Calculated properties

r²SCAN gives Fe3Pt5 (Ibam) an absolute value of the spin moment μ$_S$ at the Fe site (SOC included) of 3.39 μB, an absolute value of the spin moment μ$_S$ at the Pt site (SOC included) of 0.38 μB and a spin contribution to the total magnetic moment with SOC of 11.68 μB per formula unit.
r²SCAN+rVV10 gives Y$_3$CeRb$_4$Te$_8$ (R$\bar{3}$m) an absolute value of the spin moment μ$_S$ at the Ce site (SOC included) of 1.03 μB and a spin contribution to the total magnetic moment with SOC of 0.99 μB per formula unit.